Simulation summary

According to HSE06, interstitial Zn (Zn_i) in cubic C (Fd-3m, #227) (charge state q = 0) (remark: from a small supercell, whose images affect the defect strongly) has a distance between Zn and its nearest C neighbour of 1.71 angstrom, a Zn–C stretching force constant for the nearest C atom of 28.1 eV/Å², a 2nd shortest Zn-C interatomic distance around Zn of 1.73 angstrom, a k_stretch(Zn–C) for the 2nd closest C atom to Zn of 31.0 eV/Å², a zinc–carbon separation for the 3rd to 4th closest neighbouring carbon atoms of 1.78 angstrom and a spring constant for stretching between zinc and the 3rd to 4th closest carbon atoms of 23.3 eV/Å².